Formula	System	Method	Remark	Initial-state indium 1s core-electron binding energy minus its mean value in the film without defects [eV]	ΔE_B(In 1s, initial state) with respect to the same site in the defect-free cell [eV]
amorphous InGaZnO_x (In/Ga/Zn molar ratio 10/1/1)	In atom (bonded to 5 O; 2.55 Å from the defect) (the higher in shift of 2 such) at interstitial H (charge +1; as a hydroxyl; nearest metals In at 2.5 Å, In at 2.6 Å, In at 2.6 Å, In at 2.7 Å and In at 3.2 Å)	r2SCAN meta-GGA	not checked against measurements; a learned potential made the glass; without the cell's charged background, about 0.2 eV higher per unit of positive charge; with the core hole its sign may differ	0.48	0.30